Computed values

Task: estimate the rev-vdW-DF2 result for an ordered monolayer of the phosphonic acid C6H7O3P (R-PO(OH)2 → RPO3H* + H*, R = phenyl, H* on a surface anion) on adsorbate-free rutile-type GeO<sub>2</sub>(110) (remark: this kind of calculation missed its lab check; sensitive to the slab's thickness; at one density or more, not every molecule is bonded to the surface; at one density or more, protons moved, so the layer isn't quite the equation's product; at one density or more, a proton has passed between the heads, so the equation gives their average form).
Answer: energetically most favorable coverage on a per-molecule basis (out of 2.8, 3.74 and 4.2) 2.80 molecules/nm²